NbAs$_2$Se$_2$ [R-3m]
functional: rev-vdW-DF2
density ρ: 5.95 g/cm^3
energy above the lowest-energy combination of other phases: 30 meV per atom
DOS at E$_F$: 0.50 per eV per atom

LaRuOsB2 [F222]
functional: r2SCAN meta-GGA
density ρ: 9.83 g/cm^3
energy above the lowest-energy combination of other phases: -5 meV per atom
atomization energy per atom: 6.71 eV/atom
DOS at E$_F$: 0.33 per eV per atom

Nb$_6$InSi [F4$_1$32]
functional: r2SCAN meta-GGA
density ρ: 8.19 g/cm^3
energy above the lowest-energy combination of other phases: 39 meV per atom
atomization energy per atom: 5.96 eV/atom
DOS at E$_F$: 1.19 per eV per atom

Sc$_7$Ni$_2$Ga [Pmmn]
functional: r2SCAN meta-GGA
density ρ: 4.18 g/cm^3
energy above the lowest-energy combination of other phases: 12 meV per atom
atomization energy per atom: 4.41 eV/atom
DOS at E$_F$: 0.73 per eV per atom